Simulation summary

| compound | space group | case | method | remark | result |
|---|---|---|---|---|---|
| P63/mmc TaS2(0001) on P-6m2 NbN(10-11), fit 4 | - | - | r2SCAN+rVV10 | - | work of interfacial separation 3.06 J m⁻²; shortest nearest-neighbour distance across the interface 2.45 Å; work function difference (TaS2 minus NbN) 2.46 eV |
| Sc2B2O | R-3m | species: Al, start: crystal | r²SCAN | - | energy liberated by reaction with solid Al 0.45 eV per Al atom; weight gain in the first step of aluminum uptake 14.1 % |
| monolayer Bi2Te3 on HfN(100) | - | - | r2SCAN+rVV10 with HSE06 band edges | this method failed a lab check: a barrier's change between two contacts, against spectra | Schottky barrier height for holes 1.72 eV |
| In3Hf4O12 | #146 | - | r²SCAN | - | formation energy from the elements -2.9 eV per atom |